## GeNiPt6 (space group P4/mmm)
PBEsol results
remark: doubtful
largest local spin magnetic moment μ_spin: 0.676 μ_B

## AsIn2N (space group R3m), -2% strain applied along the [0001] axis
PBEsol results
average DOS within approximately ±0.2 eV of the Fermi level: 0.139 states/eV per atom
energy relative to the unstrained structure: 3.272 meV atom⁻¹
tension-positive uniaxial stress: -2.425 GPa